BaThV2O8 [I-4m2]; the study of doping limits (r²SCAN, against HSE06's band edges); p-type doping limit relative to the valence band maximum: 3.29 eV
BiScO4 [I4_1md]; the study of doping limits (r²SCAN, against HSE06's band edges); p-type doping limit relative to the valence band maximum: 1.31 eV; depth of the n-type pinning level below the bottom of the conduction band: -0.71 eV
Mg3MoO6 [R-3]; the study of doping limits (r²SCAN, against HSE06's band edges); p-type doping limit relative to the valence band maximum: 2.05 eV; depth of the n-type pinning level below the bottom of the conduction band: 0.01 eV
Zn2PN3 [Cmc21]; the study of doping limits (r²SCAN, against HSE06's band edges); p-type doping limit relative to the valence band maximum: 0.46 eV; depth of the n-type pinning level below the bottom of the conduction band: 0.73 eV
Cs2In4O7 [P-31m]; the study of doping limits (r²SCAN, against HSE06's band edges); p-type doping limit relative to the valence band maximum: 0.96 eV; depth of the n-type pinning level below the bottom of the conduction band: 0.61 eV
ordered Ge0.5Si0.5S2 [I-4]; the study of doping limits (r²SCAN+rVV10, against HSE06's band edges); p-type doping limit relative to the valence band maximum: 0.12 eV; depth of the n-type pinning level below the bottom of the conduction band: 0.32 eV
chalcopyrite ZnSiP2 [I-42d]; the study of doping limits (r²SCAN+rVV10, against HSE06's band edges); p-type doping limit relative to the valence band maximum: -0.07 eV; depth of the n-type pinning level below the bottom of the conduction band: -0.07 eV; doping limit (lesser of n-type and p-type): -0.07 eV